compound, symmetry, method, plasma frequency along b [eV], plasma frequency along c [eV], highest plasma frequency of any direction [eV]
NbS4Se2Ta2, "Cm, #8", r²SCAN+rVV10, 0.45, 0.23, 0.58
rubidium zinc antimonide Rb2Zn5Sb4, "Cmcm, #63", r²SCAN+rVV10, 0.46, 0.56, 0.66
Br2La2Te, "R-3m, #166", r²SCAN+rVV10, 3.70, 0.18, 3.70
high-pressure monoclinic niobium trisulfide, -, r²SCAN+rVV10, 3.28, 0.25, 3.28